Calculated properties

a V_As defect in the vicinity of the interface between HfO2 and the In-terminated (001) surface of InAs (8.1 Å into the InAs from interface 1, the upper cation-terminated (001) face of InAs against HfO2, at a site bonded to 4 In) was studied in DFT-HSE06 (remark: one site in one model; shallow levels aren't counted), where its equilibrium charge state with E_F = E_VBM of InAs equals 3 e and its q(E_F = E_CBM), InAs equals 1 e.
HfO2 + 6.25 at.% La (cation basis), orthorhombic Pbca, antipolar, with 1.56% of O sites empty to balance the dopant charge (clamped to the polar phase's (111) plane at +1% biaxial strain, in its own lowest orientation, one quasi-random Hf30La2O63 cell) was studied in HSE06 on r²SCAN+rVV10 geometries (remark: not checked against measurements), where its ΔE relative to the polar Pca2_1 film equals -5.7 meV per formula unit.
Within PBEsol on HSE06 geometries, fluorine incorporated on the oxygen sublattice adjacent to calcium incorporated on the yttrium sublattice in cubic O3Y2 (charge -1, spin 1/2, on the Y site with 6 O at a mean 2.28 Å, about C1 symmetry, nucleus: Ca with 5 O at 2.27 to 2.38 Å and 1 F at 2.30 Å, part of the defect, 4.24 Å from the atom with the most spin) (remark: the isotropic part lacks core polarization) is found to have an a_iso for calcium-43 of -3.47 MHz and an anisotropic ⁴³Ca hyperfine constant b (A∥ = a + 2b) of -0.08 MHz.
The reaction Se-Se + HF → Se-F + H-Se of one molecule with one Se-Se bond in non-crystalline As2Se3 (at one 2.35 Å bond picked for a low transition state, with the attacked Se bonded to 1 Se and 1 As, and the leaving Se to 1 Se and 1 As at an angle of 92° to the bond, in the product) was studied in r²SCAN+rVV10 (remark: a learned potential made the glass; the attacked bond doesn't fully break), where its separation between the attacked Se and the departing Se equals 2.75 Å, its distance between the attacked Se and the F of the molecule equals 1.90 Å, its distance d(F–H) between the molecule's F and the H being transferred equals 5.03 Å and its distance between the leaving Se and the transferred H equals 1.48 Å.